We ran r2SCAN on CuGaCl4 [C222_1] and found that its net spin moment is 0.0 μB/atom.
We ran PET-MAD corrected by r2SCAN, by classical dynamics on BaCu5S4 [I-4m2] (element: Cu, temperature: 600, vacancies: 0) and found that its Arrhenius activation energy of copper diffusivity in the pristine bulk crystal from MD simulations using a DFT-corrected machine-learning potential is 0.23 eV.